First-principles data

[DFT-PBEsol] rhombohedral Cu₃InO₂ (#166), N substitutional on O, 1-in-8 replacement: density of states within about 0.4 eV of the Fermi level = 0.179 states/eV per atom
[DFT-PBE] SnSi3 (Cmcm): density of states within about 0.4 eV of the Fermi level = 0.176 states/eV per atom
[DFT-PBEsol] C15 MgZn2 (Fd-3m), Sc substituting for Mg, 1 in 8: density of states within about 0.4 eV of the Fermi level = 0.313 states/eV per atom
[revPBE] AlB2-type HfB2 (P6/mmm), Se substituting for B, 1 in 16: density of states within about 0.4 eV of the Fermi level = 0.244 states/eV per atom
[DFT (LDA)] rhombohedral PtNi (#166), Ir substitutional on Pt, 1-in-16 replacement: density of states within about 0.4 eV of the Fermi level = 1.462 states/eV per atom, spin polarisation near the Fermi level = -38.49 %, largest spin moment on one atom = 0.714 μB
[RPBE] Si4GeC3 (P-43m), neutral Si vacancy, 32-atom cell: density of states within about 0.4 eV of the Fermi level = 0.116 states/eV per atom
[PBE+D3(BJ)] tetragonal Mg₄P₂Se (#123), neutral Se self-interstitial, 28-atom supercell: density of states within about 0.4 eV of the Fermi level = 0.352 states/eV per atom
[DFT-PBE] orthorhombic ordered Ba₀.₅Sr₀.₅RuO₃ (#44), neutral Ru-site vacancy, 30-atom supercell (remark: doubtful): density of states within about 0.4 eV of the Fermi level = 0.496 states/eV per atom, spin polarisation near the Fermi level = 16.85 %, net spin moment of the cell = 9.403 μB, largest spin moment on one atom = 1.048 μB
[PBE+D3(BJ)] TaMoS4 (Pmmn), As substituting for S (next to 1 Mo and 2 Ta), 1 in 16: density of states within about 0.4 eV of the Fermi level = 0.498 states/eV per atom
[PBE+D2] cubic Si₄Ge₃C (#215): density of states within about 0.4 eV of the Fermi level = 0.088 states/eV per atom, energy of mixing from SiGe and SiC in the F-43m structure = 252.3 meV/atom
[vdW-DF-cx] Ir3Pt (Cmmm), Zn substituting for Pt, 1 in 8: density of states within about 0.4 eV of the Fermi level = 1.169 states/eV per atom
[DFT-PBE] monoclinic Ni₂PtIrSi₄ (#6), Ge substitutional on Si (next to 2 Ir, 3 Ni and 1 Pt), Ge doping level: 25%: density of states within about 0.4 eV of the Fermi level = 0.318 states/eV per atom
[DFT-PBEsol] cubic TiTa₃ (#225): density of states within about 0.4 eV of the Fermi level = 1.602 states/eV per atom
[DFT-PBEsol] rhombohedral Ti₃WC₄ (#166), B substitutional on C (next to 6 Ti), B doping level: 25%: density of states within about 0.4 eV of the Fermi level = 0.374 states/eV per atom
[DFT-PBEsol] monoclinic YGe₃ (#15), Hf substitutional on Y, 1-in-8 replacement: density of states within about 0.4 eV of the Fermi level = 0.312 states/eV per atom
[WC] orthorhombic W₃Ta₂Ge₂Si₈ (#42): density of states within about 0.4 eV of the Fermi level = 0.253 states/eV per atom
[r2SCAN+rVV10] monoclinic RuPd (#12): density of states within about 0.4 eV of the Fermi level = 1.277 states/eV per atom
[rev-vdW-DF2] tetragonal WGeSi (#107), Al substitutional on Ge, Al doping level: 11.1% (remark: doubtful: the average over energy may be far from the value at the Fermi level itself, and can even change the other way): density of states within about 0.4 eV of the Fermi level = 0.209 states/eV per atom
[DFT-PBEsol] monoclinic Nb₂TaTi₃C₆ (#10): density of states within about 0.4 eV of the Fermi level = 0.295 states/eV per atom, energy of mixing from TiTaC2 and TiNbC2 in the P2/m structure = 0.393 meV/atom
[DFT-PBE] A15 SnV₃ (#223) (remark: doubtful): density of states within about 0.4 eV of the Fermi level = 1.224 states/eV per atom
[DFT-PBE] monoclinic Al₂TaTi (#12): density of states within about 0.4 eV of the Fermi level = 0.609 states/eV per atom
[DFT-r2SCAN] monoclinic TaTi₂HfSi₈ (#6), neutral Si-site vacancy (site 2 of 8), 24-atom supercell: density of states within about 0.4 eV of the Fermi level = 0.272 states/eV per atom
[WC] RuPt2 (Immm): density of states within about 0.4 eV of the Fermi level = 1.443 states/eV per atom
[DFT-PBE] Chevrel-phase SnMo₆S₈ (remark: doubtful: the average over energy may be far from the value at the Fermi level itself, and can even change the other way): density of states within about 0.4 eV of the Fermi level = 0.498 states/eV per atom
[DFT-PBEsol] Pt3NiAl4 (R3), neutral B interstitial, under -0.5% of biaxial strain in the (0001) plane ({111} on the underlying cubic axes), 32-atom cell: density of states within about 0.4 eV of the Fermi level = 0.196 states/eV per atom
[DFT-PBEsol] tetragonal Ga₂In₂K (#139), Al substitutional on Ga, Al doping level: 25%: density of states within about 0.4 eV of the Fermi level = 0.314 states/eV per atom
[vdW-DF-cx] hexagonal Mo₃TaS₈ (#187), neutral Mo-site vacancy (site 1 of 2), 36-atom supercell: density of states within about 0.4 eV of the Fermi level = 0.402 states/eV per atom
[rev-vdW-DF2] MgCu2-type Pt₂Sr: density of states within about 0.4 eV of the Fermi level = 0.580 states/eV per atom
[DFT-PBE] MgCuAs (P4/nmm), Be substituting for Cu, 1 in 8: density of states within about 0.4 eV of the Fermi level = 0.146 states/eV per atom
[AM05] cubic aluminum (Al) (#225): density of states within about 0.4 eV of the Fermi level = 0.408 states/eV per atom
[DFT-r2SCAN] LuAu3Al7 (R-3c), Li substituting for Au, 1 in 12: density of states within about 0.4 eV of the Fermi level = 0.183 states/eV per atom
[DFT-PBE] hexagonal ordered Zr₀.₅Ti₀.₅N (#187), Hf substitutional on Ti, Hf doping level: 11.1%: density of states within about 0.4 eV of the Fermi level = 0.294 states/eV per atom